First-principles data

At the PBEsol level, LaLuNb2O8 (I-4) shows a calculated band gap of 3.90 eV.
According to HSE12, K3TeH (Pm-3m, #221) has a calculated band gap of 4.15 eV.